Computed values

Task: estimate the DFT-PBEsol result for Ar at the Σ5 (001) twist grain boundary in bcc Mo (solute concentration at the boundary of 1 atom/0.99 nm²) (remark: the same calculation in r2SCAN missed its lab check).
Answer: impurity segregation energy from substitutional solution in bulk molybdenum, energetically most favourable site (negative if bound) -1.51 eV

Q: What does RPBE+D4 give for Co at the Mo(110)/bilayer graphene coincidence interface (1 solute atom/1.12 nm², supercell matching 16:22 surface cells, rotation θ = 6.2°, ε(graphene) = -0.1%, -2.6%) (remark: not checked against measurements; an idealized interface, with no sites tried inside the graphene; its dispersion energy is unsure; its electronic state is unsure)?
A: The impurity segregation energy from substitutional solution in bulk molybdenum, energetically most favourable site (negative if bound) is -0.53 eV.

Q: What does DFT-r2SCAN give for Bi at the coincidence interface of Mo(110) with Ti-terminated TiN(111) (substituting on the most open Mo site, one solute atom per 0.98 nm², matched at 14:13 surface cells, rotated by 0.8°, TiN strained by 0.2% and -2.7%) (remark: not checked against measurements; an idealized interface, with no sites tried inside the TiN)?
A: The E_seg relative to a substitutional site in bulk Mo (negative if bound) is -1.18 eV.